Computed values

Within r2SCAN, MgCr2Se4 (Fd-3m) is found to have a DOS effective mass md* of the conduction band of 1.4 mₑ, a NC (300 K) of 4.3e+19 cm^-3, a splitting between the lowest CB and the next like-spin CB of 0.00 eV, an energy of the opposite-spin conduction band minimum above the CBM of 0.59 eV, an effective mass of a hole (m*h) of 3.4 mₑ and a valence-band density-of-states effective mass of 5.8 mₑ. monoclinic Sn₂Au₃Pd₂ (C2/m) was studied in r2SCAN, where its unscreened plasma frequency equals 5.37 eV, its square root of the mean-square Fermi velocity equals 8.08 ×10⁵ m/s, its ρλ equals 14.7 ×10⁻¹⁶ Ω m², its lowest plasma frequency ωp equals 5.13 eV, its highest plasma frequency ωp in any direction equals 5.76 eV and its ρλ along the most favorable axis equals 13.2 ×10⁻¹⁶ Ω m². monoclinic UAc₂Na₃Se₆ (C2/m) was studied in r²SCAN+rVV10, where its DOS effective mass md* of the conduction band equals 0.54 mₑ, its NC (300 K) equals 9.9e+18 cm^-3, its splitting between the lowest CB and the next like-spin CB equals 0.49 eV, its energy of the opposite-spin conduction band minimum above the CBM equals 0.21 eV, its effective mass of a hole (m*h) equals 1.0 mₑ and its valence-band density-of-states effective mass equals 2.7 mₑ. Within r²SCAN+rVV10, triclinic C₁₆H₂₈MnN₁₀O₁₀ (P-1) is found to have a depth of the opposite-spin VBM below the overall VBM of 1.59 eV and a conduction band edge splitting ΔEc between spin channels of 0.00 eV. Tl6MoO12 (R-3) was studied in r²SCAN shifted to the HSE06 gap, where its static refractive index n(0) equals 2.56, its ε∞ equals 6.55, its index of refraction at 589 nm equals 2.88, its birefringence Δn at long wavelengths equals 0.113, its refractive-index anisotropy at 589 nm equals 0.089 and its direct absorption edge (α = 1 μm⁻¹) equals 1.92 eV. Within r2SCAN, orthorhombic Al₂BaSi₂ (Pnma) is found to have a theoretical band gap Eg of 0.0 eV. Within r²SCAN+rVV10, MnAl2Te4 (I-4) is found to have an energy offset ΔE to the next same-spin valence band of 0.04 eV. Within r2SCAN, orthorhombic In₄AuCa (Pmma) is found to have a lightness (L*) of 88, an a* of -2, a CIELAB yellow-blue coordinate b* of -1 and a C* of 2. tetragonal Pt₄PdRh₃ (I4/mmm) was studied in r2SCAN, where its avg. Bader charge (Rh) equals 0.22 e, its avg. Bader charge (Pd) equals 0.09 e and its avg. Bader charge (Pt) equals -0.19 e. tetragonal Al₈PtY₂ (P4/mmm) was studied in r2SCAN, where its position of the reflectivity dip equals 660 nm and its dip reflectance equals 54 %. Ca2Ni5B4 (C2/m) was studied in r2SCAN, where its formation energy per atom equals -0.4 eV/atom. trigonal TcTl₂F₆ (P-3m1) was studied in r2SCAN, where its DOS effective mass md* of the conduction band equals 20 mₑ, its NC (300 K) equals 2.2e+21 cm^-3, its splitting between the lowest CB and the next like-spin CB equals 0.00 eV, its effective mass of a hole (m*h) equals 14 mₑ, its valence-band density-of-states effective mass equals 19 mₑ and its valence band effective density of states Nv at 300 K equals 2.1e+21 cm^-3.